We ran DFT-HSE06 on the (010) surface of Sc2Pt4AlSi in Amm2 (7.1 Å film) (remark: doubtful: it includes the strain energy of another functional's geometry) and found that its surface energy is 1.92 J/m².
When a (110) slab of Sr₂MgAg in P4/mmm (11.1 Å film) is calculated with DFT-HSE06 (remark: doubtful: it includes the strain energy of another functional's geometry), the surface energy is 0.43 J/m².
We ran DFT-r2SCAN on a (010) slab of Y₂CrMnO₆ in P2₁/c (5.6 Å film) (remark: not the ground state) and found that its surface energy is 1.39 J/m².
We ran DFT-r2SCAN on a (101̄0) slab of HfPtAl in P6̄2m (6.1 Å film) and found that its surface energy is 2.25 J/m².